DFT results

With transition-state theory on HSE06//r2SCAN+rVV10, we obtain for an isolated Mn adatom on monolayer-H-covered diamond(111), one H bonded to each top C atom (remark: the same calculation in r2SCAN+rVV10 missed its lab check on barriers; the prefactor is assumed, and may be tenfold off; only a scale, as the barrier is under 3 kT) a rate per path of hopping in the easiest direction (25 °C) of 3.7e+12 s⁻¹, a rate per path of hopping in the easiest direction (100 °C) of 5.2e+12 s⁻¹, a rate per path of hopping in the easiest direction (250 °C) of 8.2e+12 s⁻¹ and a rate per path of hopping in the easiest direction (400 °C) of 1.1e+13 s⁻¹.

With r2SCAN-D4//ωB97X-D3(BJ), we obtain for gas-phase SiH₂Cl₂ activation by IrCl₃ through oxidative addition to yield Ir(SiH₂Cl)Cl₄ (remark: the same calculation in ωB97M-V missed its lab check on transition metals' reaction enthalpies; a species has a lower, rearranged form; strong spin-orbit coupling is left out; an atom bridges the metal and another atom in the product) a reaction enthalpy at 298 K of -46.3 kJ/mol.

Calculations on an O atom (bonded to 1 Ga and 2 Zn; 3.16 Å from the defect) at an O vacancy (charge 0; the missing O was bonded to 1 Ga and 2 Zn; nearest metals Ga at 1.5 Å, Zn at 1.5 Å, Zn at 1.9 Å, Ga at 3.0 Å and Zn at 3.3 Å) in Ga-Zn-O in the amorphous phase (Ga:Zn at. ratio 1:2) with r2SCAN (remark: such values missed their lab check; a learned potential made the glass; the sign means little, as η is near 1) yield a quadrupole coupling C_Q of ¹⁷O of 3.17 MHz and a field-gradient asymmetry η of 0.92.

With r2SCAN, we obtain for the fcc Cu Σ9 (221)/[1-10] symmetric tilt GB with Te substituted for Cu (GB area per Te atom 0.39 nm², pulled perpendicular to the GB at 0 K with Poisson contraction suppressed, GBs spaced 12 Å apart in a 80-site bicrystal of minimum transverse size 5.1 Å) (remark: less sure, as a step didn't converge; a rearranged structure's, as it gave way in part first, so it may depend much on the loading steps) a mean lateral stress (at the highest normal stress, tension positive) of 9.2 GPa and a shear stress on the boundary plane (at the highest normal stress) of 0.5 GPa.

With RPBE//rev-vdW-DF2, we obtain for CHCCC adsorbed on Al/Ru-terminated RuAl(110) (remark: the same calculation in rev-vdW-DF2 missed its lab check) a formation energy (against CH4(g) and H2(g)) of 6.83 eV.

With LAK ΔSCF on r2SCAN geometries, we obtain for an O atom (neighbours Zn at 1.88 Å (which has 3 O), Zn at 1.95 Å (4 O), Zn at 1.99 Å (4 O), Zn at 2.00 Å (4 O); 3.8 Å from the defect) at an O vacancy with one H 3.4 Å away (charge -1; as H on metal; the missing O was bonded to 3 In and 1 Zn; the metals nearest to the vacant site are In at 1.7 Å, Zn at 2.0 Å, Zn at 2.2 Å, Zn at 2.7 Å and Zn at 3.0 Å) in amorphous In-Zn oxide (In:Zn = 1:3) (remark: not checked against measurements; a learned potential made the glass; it may ionize in a larger cell; metals trap two of the electrons, and in HSE06 such forms are almost never as stable as charge +1; without the cell's charged background, about 0.2 eV higher per unit of positive charge) a core-level O 1s binding-energy shift (relative to its element's mean in the defect-free film) of 0.74 eV.

With r2SCAN+rVV10//rev-vdW-DF2, we obtain for NH₃* → NH₂* + H* on Ir(211) already carrying 9.1 × 10¹⁴ NH/cm² (1.09 nm² of surface per periodic cell) (remark: not checked against measurements; the layer rearranges into a higher form than its reference, and a lower one may exist) a reaction energy (each species adsorbed separately) of 0.35 eV.

Calculations on a wurtzite GaN (0001) film sandwiched between short-circuited VO₂-terminated SrVO₃(001) electrodes (8 cation monolayers, cubic SrVO₃ perovskite epitaxially strained to the film, atomically sharp interfaces, single domain) with r2SCAN+rVV10 (remark: not checked against measurements; an electrode reconstructed; sensitive to spin; a band edge is near the Fermi level in r2SCAN+rVV10, so carriers may spill into the film) yield an out-of-plane electric field in the film (negative if it opposes the polarization) of -8.8 MV/cm.

With HISS, we obtain for the C_N defect near the interface of SiO₂ with the polar faces of GaN (d = 3.9 Å into GaN, interface 1: Ga-polar GaN(0001)/SiO₂) (remark: one site in one model; shallow levels aren't counted) a stable charge with the Fermi level at the VBM of GaN of 1 e and a stable charge with the Fermi level at the CBM of GaN of -1 e.

With PBEsol, we obtain for argon atoms randomly occupying aluminum lattice sites in AlNi (Pm-3m, no. 221) (c = 6.1/100 per lattice site, or 12% relative to Al sites only) (remark: the lattice partly rebuilt itself on relaxing; a cell changed shape, which a film might not allow) a root-mean-square displacement of the atoms from their lattice sites of 0.78 Å and a largest principal strain against the perfect crystal at equal volume (in any cell, uncertain by up to 2 points) of 11.5 %.

Calculations on the aqueous-phase hydrolysis of the Ge-O linkage by H₃O⁺ in the Ge(OH)₃-OGe(OH)₃ cluster representing GeO₂ (6 extra explicit H2O, [etchant] = 1 M, associative pathway) with ωB97M-V/SMD//B3LYP-D4 (remark: this method missed its lab check; probably too high, as the hydronium must stay beside the bond) yield an electronic energy of the third intermediate relative to the separated reactants (adduct) of -46.5 kJ/mol, an electronic energy of the fourth transition state relative to the separated reactants (Ge-O breaks) of -36.9 kJ/mol and an electronic energy of the product complex relative to the separated reactants of -58.9 kJ/mol.

With DD-r2SCAN, we obtain for Cr on Sn's site in rutile SnO2 (P42/mnm) (net spin 1 μB at charge +1 and 2 μB at charge 0) (remark: the spin is unsure; such values missed their lab check) a relaxation energy (charge +1, from the geometry of charge 0) of 0.73 eV, a Huang Rhys factor (charge +1, from the geometry of charge 0) of 16, an effective phonon energy (charge +1, along the +1/0 configuration coordinate) of 35 meV, a relaxation energy (charge 0, from the geometry of charge +1) of 0.90 eV, a Huang Rhys factor (charge 0, from the geometry of charge +1) of 20 and an effective phonon energy (charge 0, along the +1/0 configuration coordinate) of 38 meV.

Calculations on Ir substituting for Ta in amorphous Ta₅₀N₃₂O₁₈ (averaged over the different sites) with PBEsol on r2SCAN geometries (remark: not checked against measurements; a learned potential made the glass; only 2 sites gave a value; sites were chosen for an easy hop of the host's atom) yield a binding energy to a neighbouring Ta vacancy (positive if they attract) of -0.20 eV.

Calculations on an O atom (bonded to 2 In and 2 Zn; 3.42 Å from the defect) at an O vacancy (charge +2; the missing O was bonded to 3 In and 1 Zn; nearest metals Zn at 1.3 Å, In at 2.3 Å, In at 2.4 Å, In at 2.9 Å and Zn at 3.2 Å) in In-Zn-O in the amorphous phase (In:Zn at. ratio 5:1) with LAK on r2SCAN geometries (remark: such values missed their lab check; a learned potential made the glass; includes a lasting rearrangement of the glass) yield a quadrupole coupling C_Q of ¹⁷O of 2.30 MHz.

With r2SCAN, we obtain for a Hf-on-Y substitution (Hf_Y) in C-type Y₂O₃ (Y site with O coordination number 6 and average bond distance 2.28 Å, supercell moment 1 μB for charge 0, 0 μB for charge -1, metastable atomic arrangement for charge 0) (remark: from an extrapolated curve; such barriers missed their lab check, and real ones can be far lower) a Marcus capture barrier (electron capture at charge 0) of 0.22 eV.

With r2SCAN+rVV10, we obtain for the reaction B-C + CH3OH → B-OCH3 + H-C of one molecule with one B-C bond in Si₂₈B₂₄N₅₄C₈H₁₀ model of amorphous SiBCN with 8 at.% hydrogen (lowest-lying among such bonds considered) (remark: barely checked against measurements; the glass is a bond-switching model; this glass's gap and easiest reactions may be those of defects; probably about 0.2 eV too low, to judge by coupled cluster on molecules; the molecule may have easier ways to react) a transition-state energy (relative to the free gas and the empty glass) of 0.82 eV.